Mo$_{3}$Se$_{5}$Te$_{3}$V (Pm) was studied in DFT (LDA) (remark: doubtful: it includes the strain energy of another functional's geometry), where its ΔH$_{f}$ equals -0.50 eV/atom.
Bi$_{3}$Pd$_{8}$SbSr$_{4}$ (Fmm2) was studied in DFT-HSE06 (remark: doubtful: it includes the strain energy of another functional's geometry), where its ΔH$_{f}$ equals -0.83 eV/atom.
Within DFT-PBEsol, Sc4Rh2Ga (R-3m) is found to have a ΔH$_{f}$ of -0.70 eV/atom.
Pt2Ni3Sn4 (P3m1) was studied in DFT-PBEsol, where its ΔH$_{f}$ equals -0.40 eV/atom.
Within DFT-PBEsol, BaGa$_{3}$Mg (I$\bar{4}$m2) is found to have a ΔH$_{f}$ of -0.42 eV/atom.
Within DFT-PBEsol, Cd$_{2}$Na$_{2}$Rb$_{2}$Se$_{3}$Te (Pm) is found to have a ΔH$_{f}$ of -0.88 eV/atom.
Within HSE06+D3(BJ), AsP (P2$_{1}$/m) (remark: doubtful: it includes the strain energy of another functional's geometry) is found to have a ΔH$_{f}$ of 0.11 eV/atom.
SiTe (P$\bar{3}$m1) was studied in DFT-r2SCAN (remark: doubtful: it includes the strain energy of another functional's geometry), where its ΔH$_{f}$ equals 0.07 eV/atom.
Within DFT-HSE06, Sr2CdBiSb (Cmc21) is found to have a ΔH$_{f}$ of -0.91 eV/atom.
Br$_{5}$Cd$_{2}$ClCs$_{2}$ (I4/mmm) was studied in DFT-PBEsol, where its ΔH$_{f}$ equals -1.41 eV/atom.
Within DFT (LDA), In3AlGaP5 (C2221) (remark: doubtful: it includes the strain energy of another functional's geometry) is found to have a ΔH$_{f}$ of -0.31 eV/atom.
Within DFT-PBEsol, Bi$_{2}$La$_{3}$Sb$_{2}$Y (Cmmm) is found to have a ΔH$_{f}$ of -1.12 eV/atom.
Within DFT-HSE06, PSbSnZn (Cc) is found to have a ΔH$_{f}$ of -0.17 eV/atom.
BaSi$_{2}$Zn$_{2}$ (I4/mmm) was studied in DFT-r2SCAN, where its ΔH$_{f}$ equals -0.35 eV/atom.
A two-dimensional crystal of HRhS$_{2}$ (Pmn2$_{1}$) (1 monolayer) was studied in TPSS (remark: doubtful: it includes the strain energy of another functional's geometry), where its ΔH$_{f}$ equals -0.28 eV/atom.
YSc2Hf3C3N3 (Cm) was studied in TM (remark: doubtful: it includes the strain energy of another functional's geometry), where its ΔH$_{f}$ equals -1.40 eV/atom.